DFT results

According to r²SCAN+SOC, CoIrGe2 [Pmn21] (+2% axial strain along [010] at fixed cross-section) has a near-Fermi-level density of states (DOS, window half-width ≈ 0.2 eV) of 0.706 states/eV per atom.